| formula | symmetry | case | theory | remark | result |
|---|---|---|---|---|---|
| wet-etch step in which aqueous HF2⁻ breaks the Sc-O bond of the Sc2O3 cluster model Sc(OH)F(H2O)-OSc(OH)2(H2O) | - | pathway with the entering group first bound to the metal, at 1 M etchant with 3 more explicit waters | PBE0-D3(BJ)/SMD//B3LYP-D4 | this method missed its lab check; the change with temperature is unreliable; the metal has fewer neighbors than in many solids, so may react far more easily than its film; the metal may hold too few waters; ωB97M-V's barriers on metals are below measured ones; forms with a further bridge, which can be much lower, were left out | log10 of the Eyring rate per bond in s⁻¹ (80 °C, 1 mol/L of etchant) 6.0 |
| Mo substituting for Si at the asymmetric 60° grain boundary (-9 3 4)/(-5 -1 20) in C11b MoSi2 | - | lowest arrangement found, 1.66 antisite atoms per nm² | DFT-PBEsol | not checked against measurements; a lower structure may exist | segregation energy from a substitutional site in bulk MoSi2 (negative if bound) (mean per antisite atom) -3.64 eV |
| O2 interstitial in melt-quenched amorphous InGaZnO4 (quench rate: 3 K/ps) | - | adjacent to a void, where the charge 0 state is a triplet O2 molecule with no metal bound to either O | hybrid DFT (HSE06) | a learned potential made the glass; not checked against measurements, and a related check on crystals missed; one site in one model | transition level below conduction band (0/-2) 0.55 eV; transition level below conduction band (0/-1) 0.71 eV; transition level below conduction band (-1/-2) 0.39 eV |
| Si–N bond cleavage in Si(OH)3-NHSiH3 (a silicon nitride cluster model) by HF2⁻ with NH4⁺ in aqueous solution | - | associative mechanism, not the lowest pathway located, 3 additional explicit waters, preformed etchant complex at 1 mol/L | r2SCAN-D4/SMD//B3LYP-D4 | this method missed its lab check; ωB97M-V's Si-N barriers are far below those from measured etch rates | Gibbs energy barrier at 25 °C (largest rise from the reactants or any minimum reached first) 49.6 kJ/mol |
| amorphous HfO2 with 6.7 OH/nm² | - | reaction SnCl4 → SnCl3* + Cl*, A = 1.19 nm² per cell | HSE06-D3(BJ)//r2SCAN+rVV10 | not checked against measurements; one patch of a glass that a learned potential made | reaction energy (from the separated reactants to the adsorbed products) -1.90 eV |
| α-Al2O3 | R-3c | C on O's site next to N on O's site, charge +2, spin 1/2, about C1 symmetry, nucleus: Al with 5 O at 1.84 to 1.99 Å and 1 C at 2.15 Å, 2.15 Å from the atom with the most spin | DD-PBE0 on HSE06 geometries | the isotropic part lacks core polarization | isotropic ²⁷Al hyperfine coupling a 31.1 MHz; axial ²⁷Al hyperfine coupling b (A∥ = a + 2b) 6.59 MHz |
| CH3CH(CH2)NC(CH3)NCH(CH3)CH3* → CH3CH(CH3)NC(CH3)N* + CH3CHCH2* on Al/Ni-terminated NiAl(110) | - | - | optB88-vdW//rev-vdW-DF2 | not checked against measurements | reaction energy (each species adsorbed separately) -0.23 eV |
| Al-doped 4H-SiC (P6₃mc, 1.0×10²¹ cm⁻³, 2.08% of Si sites substituted) | - | dopants: neutral and periodic, site: hexagonal, neighbors: 4 C, lattice: undoped r2SCAN, site symmetry: 3m, SOC: off | LAK on r2SCAN geometries | not checked against measurements; another form is close in energy, and other methods may prefer it | Fermi level below the valence band edge (undoped host with as many holes in rigid bands) 0.165 eV; density of states at the Fermi level (undoped host with as many holes in rigid bands) 9.2e+21 per eV per cm³ |
| gaseous SnH2(SiH3) | - | name: dihydrido(silyl)tin | ωB97M-V without VV10//ωB97X-D3(BJ) | - | dipole moment 0.35 D |
| In-substituted wurtzite Al0.75Sc0.25N (8.33% cation-site substitution) | - | zero pressure, one Al32Sc12In4N48 SQS | HSE06 on r2SCAN+rVV10 geometries | this method missed its lab check | calculated band gap (counting any defect levels) 4.4 eV |
| CoIn3 | #136 | DFT-r2SCAN optimised crystal structure | LAK | - | ballistic conductance per area (across the (001) plane) 0.195 ×10¹⁵ S/m²; ballistic conductance per area (across the (100) plane) 0.175 ×10¹⁵ S/m²; ballistic conductance per area (across the (110) plane) 0.166 ×10¹⁵ S/m²; ballistic conductance per area (across the (101) plane) 0.177 ×10¹⁵ S/m²; ballistic conductance per area (across the (111) plane) 0.176 ×10¹⁵ S/m² |
| elementary step Ti(CH3)Cl3* + SiCl3* → Ti(CH3)Cl2* + SiCl4* on Si-terminated C54-TiSi2(111) | - | - | harmonic transition-state theory on RPBE//rev-vdW-DF2 | only an estimate, as no saddle converged | log10 of the forward rate constant in s⁻¹ (200 °C, per site at unit coverages) -6.4; log10 of the forward rate constant in s⁻¹ (300 °C, per site at unit coverages) -3.1; log10 of the forward rate constant in s⁻¹ (400 °C, per site at unit coverages) -0.8 |
| amorphous multicomponent oxide with In, Ga and Zn cations in a mole ratio of 5:1:6 | - | O atom (bonded to 1 In and 3 Zn; 3.74 Å from the defect) at interstitial H (charge -1; as H on metal; nearest metals Zn at 1.6 Å, In at 2.0 Å, Zn at 3.0 Å, Ga at 3.1 Å and Zn at 3.2 Å) | DFT (r2SCAN) | such values missed their lab check; a learned potential made the glass; usually not the lowest form at this charge | quadrupole coupling C_Q of ¹⁷O -2.81 MHz; field-gradient asymmetry η 0.58 |
| amorphous SiN:H network in which H makes up 20% of the atoms (Si44N62H26 cell) | - | one Ne atom, lowest-energy interstitial site of one cell, centre 2.12 Å from the nearest pristine host atom, shortest contact with the host Ne···H 2.16 Å | rev-vdW-DF2 on r2SCAN+rVV10 geometries | not checked against measurements; the glass is a bond-switching model | solution energy (from the free gas, negative if bound) 0.11 eV |
| a shorted capacitor of polar (Pca21) HfO2 (001) between SrO-ended SrVO3(001) electrodes | - | 8 cation planes thick, cubic perovskite SrVO3 strained to fit the film, abrupt single-domain model, polarization counted from cubic fluorite | spin-polarized r2SCAN+rVV10 on geometries relaxed without spin | the same calculation in r2SCAN+rVV10 missed its lab check; the electrode is strained by up to 7.2%; sensitive to spin; includes any change in the interface's bonding | change in the electron barrier on polarization switching (pointing away from the electrode minus toward it) -0.51 eV |
| amorphous Ga2O3 (a-Ga2O3) | - | O atom (bonded to 3 Ga; 2.46 Å from the defect) at an O vacancy (charge +2; the missing O was bonded to 3 Ga; nearest metals Ga at 2.1 Å, Ga at 2.1 Å, Ga at 2.3 Å, Ga at 2.7 Å and Ga at 3.1 Å) | DFT (r2SCAN) | not checked against measurements; a learned potential made the glass; without the cell's charged background, about 0.2 eV higher per unit of positive charge; with the core hole its sign may differ | initial-state O 1s binding-energy shift (relative to its element's mean in the defect-free film) 0.68 eV; initial-state O 1s binding-energy shift (relative to the same atom without the defect) 0.65 eV |